Simulation summary

1. cubic CdO2 (Pa-3), (100) surface: PBEsol surface energy per unit area 0.60 J/m^2
2. monoclinic hafnium titanium oxide HfTiO₄ (P2/c): Meep, on r2SCAN with the gap of HSE06 efficiency of one zone of a flat lens at a wavelength of 365 nm 77 %
3. orthorhombic Be₂GeO₄ (Pnma): HSE06 calculated band gap 6.14 eV
4. orthorhombic mercury zinc sulfide HgZn₂S₃ (Fdd2): r2SCAN modulus of elasticity in shear 27 GPa, elastic modulus (E) 72 GPa